Task: estimate the hybrid DFT (HSE06) result for sodium gold fluoride (Na$_6$AuF$_{12}$) (P-1).
Answer: calculated E$_g$ (direct) 2.40 eV and calculated SOC-corrected band gap 2.39 eV